First-principles data

Ga2Ti3O8 (R-3m, No. 166) by r2SCAN => crystal density 4.23 g/cc, ΔE vs. competing phases 99 meV atom⁻¹, cohesive energy (E_coh) 6.01 eV/atom, density of states at the Fermi energy 0.29 per eV per atom
NaTlF4 (P63mc, No. 186) by r2SCAN+rVV10 => crystal density 6.30 g/cc, ΔE vs. competing phases 34 meV atom⁻¹, cohesive energy (E_coh) 3.56 eV/atom
YAl3Te6 (P2/m) by r2SCAN+rVV10 => crystal density 4.69 g/cc, ΔE vs. competing phases 90 meV atom⁻¹, cohesive energy (E_coh) 3.79 eV/atom
SmPaO4 (I41/amd) by r2SCAN => crystal density 9.25 g/cc, ΔE vs. competing phases 12 meV atom⁻¹
In3Te2Se (I4/mmm, No. 139) by r2SCAN+rVV10 => crystal density 6.68 g/cc, ΔE vs. competing phases 76 meV atom⁻¹, cohesive energy (E_coh) 3.04 eV/atom, density of states at the Fermi energy 0.47 per eV per atom
Ba25TiF54 (P1) by r2SCAN => crystal density 4.68 g/cc, ΔE vs. competing phases 39 meV atom⁻¹, cohesive energy (E_coh) 5.41 eV/atom
YCo3B2 (P6/mmm, No. 191), spin-paired calculation by r2SCAN => crystal density 7.45 g/cc, cohesive energy (E_coh) 5.50 eV/atom, density of states at the Fermi energy 0.55 per eV per atom
Fe10Pd17Al3 (C2) by r2SCAN => crystal density 9.66 g/cc, ΔE vs. competing phases 62 meV atom⁻¹, cohesive energy (E_coh) 4.52 eV/atom, density of states at the Fermi energy 0.55 per eV per atom
Mg9PtAu6 (Pm-3m, No. 221) by r2SCAN => crystal density 9.40 g/cc, ΔE vs. competing phases 35 meV atom⁻¹, cohesive energy (E_coh) 3.18 eV/atom, density of states at the Fermi energy 0.29 per eV per atom
Y6N5F (C2/m, No. 12) by r2SCAN => crystal density 5.86 g/cc, ΔE vs. competing phases 19 meV atom⁻¹, cohesive energy (E_coh) 6.24 eV/atom, density of states at the Fermi energy 0.21 per eV per atom
Sc2ZrC2 (R-3m, No. 166) by r2SCAN+rVV10 => crystal density 4.22 g/cc, cohesive energy (E_coh) 6.72 eV/atom, density of states at the Fermi energy 0.412 per eV per atom
Hf3Si4SbTe (Cmcm, No. 63) by r2SCAN => crystal density 8.80 g/cc, ΔE vs. competing phases 53 meV atom⁻¹, cohesive energy (E_coh) 5.32 eV/atom, density of states at the Fermi energy 0.21 per eV per atom